DFT results

Within rev-vdW-DF2, O atom adsorbed on Mo(110) at a CO precoverage of 10.7 nm⁻² (slab area 1.12 × 10⁻¹⁴ cm² per cell) is found to have a minimum adsorbate–surface O–Mo distance of 2.02 Å.
Within vdW-DF2, MoOCl4 on bare beta-Mo2N(001) (molecular adsorption, coverage 0.69 nm⁻²) (remark: the surface is metastable, as it has a lower form) is found to have a shortest O-Mo bond length between adsorbate and surface of 2.08 Å.